{"compound": "Sr2TeCl2", "space_group": "P-3m1", "method": "r2SCAN+rVV10", "volume [A^3/atom]": 31.6}
{"compound": "TbNiSb2", "space_group": "P4/nmm", "method": "r2SCAN meta-GGA", "volume [A^3/atom]": 22.3}
{"compound": "Hf2GaSb3", "space_group": "P-4m2", "method": "r2SCAN meta-GGA", "volume [A^3/atom]": 22.1}
{"compound": "Ca4Cu3P3", "space_group": "R3m", "method": "r2SCAN meta-GGA", "volume [A^3/atom]": 21.0}